r2SCAN meta-GGA predicts that SrMgIn (Pnma) (no spin) has a mass per unit volume of 4.11 g/cm3, a cohesion energy of 2.39 eV atom⁻¹ and a density of states at the Fermi level of 0.705 per eV per atom.
r2SCAN meta-GGA predicts that the CrRu3 (10-12) surface (P6_3/mmc) has a vacuum work function of 4.3 eV.
r2SCAN meta-GGA predicts that MnHfF6 (Fm-3m) has a mass per unit volume of 4.17 g/cm3, a formation energy with respect to competing phases of 2 meV per atom and a cohesion energy of 5.49 eV atom⁻¹. Experiment gives it a density of 4.25 g/cm³ (X-ray density, X-ray powder diffraction).
r2SCAN meta-GGA gives Mg5VO6 (P4/mmm) a bulk modulus B of 172 GPa.